Computed values

Sr3ZnPtO6 (space group R-3c), Cd substituting for Zn, 1 in 4 by GGA-PBEsol → energy of substitution 0.58 eV
Y4CTe2 (space group C2/m), (001) surface, 7.3 Å film by GGA-PBEsol (remark: doubtful: the average over energy may be far from the value at the Fermi level itself, and can even change the other way) → density of electronic states g(E) within roughly 0.2 eV on either side of the Fermi level 0.673 states/eV per atom
Mo3Pt5 (space group Cmmm) by r²SCAN → theoretical bandgap energy 0.00 eV
Ba3Cu4P4 (space group P-3m1), Sr substituting for Ba (site 2 of 2), 1 in 9 by r²SCAN → energy of substitution -0.13 eV
KB2SbO6 (space group R-3) by HSE → theoretical largest spacing between adjacent energy levels near the Fermi level 5.489 eV, theoretical energy separation between the highest filled and lowest empty states 5.489 eV
InBr3 (space group C2/m), atomically thin sheet, 2-layer stack by BEEF-vdW → theoretical minimum vertical band gap 2.623 eV
SrMnTeO6 (space group P312), (11-20) surface plane, film 5.1 angstroms in thickness by r²SCAN+rVV10 → magnetic moment per atom 0.33 Bohr magnetons per atom
Cr2TiO4 (space group C2/c), substitutional Nb impurity at the Ti site, substituted fraction x = 1/4 by HSE → theoretical largest spacing between adjacent energy levels near the Fermi level 1.536 eV, theoretical energy separation between the highest filled and lowest empty states 1.388 eV, total spin magnetic moment of the cell 1 Bohr magnetons, maximum local spin moment 3.174 Bohr magnetons
B4P2AsSb (space group R3m) by GGA-PBEsol → E_f -0.03 eV atom⁻¹
HgZn3STe3 (space group Amm2), (010) surface plane, film 8.5 angstroms in thickness by r²SCAN → theoretical bandgap energy 0.59 eV
MnAl3 (space group P42/mnm) by HSE → magnetic moment per atom 0.25 Bohr magnetons per atom
MgLa2Co2 (space group P4/mbm), substitutional Al impurity at the Co site, substituted fraction x = 1/12 by r²SCAN (remark: doubtful: the cells may be in different spin or electronic states, so their differences needn't come from the stated change) → energy of substitution -2.77 eV
Hf2NiSi2 (space group P4/mbm) by r²SCAN → density of electronic states g(E) within roughly 0.4 eV on either side of the Fermi level 0.352 states/eV per atom
Pd3CuO6 (space group Cmmm) by r²SCAN → density of electronic states g(E) within roughly 0.4 eV on either side of the Fermi level 0.317 states/eV per atom
MgTi2Mo (space group P4/mmm) by r²SCAN → atomic volume 17.7 Å3/atom
Fe2CoPdNi2, (100) surface slab, thickness: approx. 11 Å, indexing: ordered cell by HSE → magnetic moment per atom 1.73 Bohr magnetons per atom
Ti2N (space group P-31m), (11-20) surface plane, film 10.2 angstroms in thickness by GGA-PBEsol → E_vac − E_F 3.21 eV
Ti4ZnGeC2 (space group P-6m2) by DFT-LDA → density of electronic states g(E) within roughly 0.2 eV on either side of the Fermi level 0.518 states/eV per atom
Cd2AlGaAs2S2 (space group Pm) by r²SCAN+rVV10 (remark: doubtful: it includes the strain energy of another functional's geometry) → excess enthalpy over a mechanical mixture of R3m CdGaAsS and R3m CdAlAsS 0.873 meV/atom
La2NiPtO6 (space group C2/m), neutral interstitial H atom, 30-atom simulation cell, with respect to the elemental phases by r²SCAN+rVV10 (remark: not the ground state; doubtful: it includes the strain energy of another functional's geometry) → ΔE_f 1.21 eV
LaSc2Ga4 (space group Immm), (001) surface plane, film 8.8 angstroms in thickness by r²SCAN → mean nearest-neighbor separation 2.723 angstrom, vertical distance between the film's topmost and bottommost nuclei 6.324 angstrom, closest atom–atom distance 2.551 angstrom
NbVNi6 (space group P-6m2) by GGA-PBEsol → longitudinal sound velocity v_l (polycrystalline) 6.429 km s⁻¹, polycrystalline transverse sound velocity 3.377 km s⁻¹, Debye temperature (elastic) 500.1 K
Ca2Rh2In7Sn (space group Cm), widely separated impurity pair by optB88-vdW (remark: doubtful: it includes the strain energy of another functional's geometry) → pair association energy (negative favors association) 0.035 eV
2H-SiC (space group P63mc), Pb substituting for Si, 2.78% Pb by HSE → theoretical largest spacing between adjacent energy levels near the Fermi level 3.128 eV, theoretical energy separation between the highest filled and lowest empty states 3.128 eV [experiment: undoped SiC (2H, P63mc): band gap = 3.3 eV]
Sn4O3Se3Te2 (space group Pm) by r²SCAN → density of electronic states g(E) within roughly 0.4 eV on either side of the Fermi level 0.192 states/eV per atom
Nb2VSi2 (space group P4/mbm) by PET-OMat-S (machine-learned potential) → E_f -0.61 eV atom⁻¹
TaNb2CrN2 (space group P4/nmm), (100) surface, 6.1 Å film by HSE (remark: doubtful: it includes the strain energy of another functional's geometry) → γ_surf 2.98 J/m²
YPt4Ge (space group Pmma), (001) surface plane, film 20.5 angstroms in thickness by r²SCAN+SOC (remark: doubtful: it includes the strain energy of another functional's geometry) → γ_surf 0.97 J/m²
baddeleyite-type HfO2, (110) surface plane, film 7.2 angstroms in thickness by HSE → mean nearest-neighbor separation 2.011 angstrom, vertical distance between the film's topmost and bottommost nuclei 5.672 angstrom, closest atom–atom distance 1.928 angstrom
Mg2NiGa3, (010) surface slab, thickness: approx. 8 Å, indexing: ordered cell by DFT-LDA → E_vac − E_F 3.72 eV
Ca3AuSn3Ge2 (space group P31m) by HISS → density of electronic states g(E) within roughly 0.4 eV on either side of the Fermi level 0.319 states/eV per atom
δ-Al3Ni2 (space group P-3m1), Fe substituting for Ni, 1 in 18 by r²SCAN+rVV10 → energy of substitution 1.67 eV